DFT results

| Formula | Space group | Case | Functional | Cell volume per atom [Å³/atom] |
|---|---|---|---|---|
| Ti2Fe4SnC | P4/mmm | (100) in-plane biaxial strain of -3.6% | PET-OMat-S (machine-learned potential) | 11 |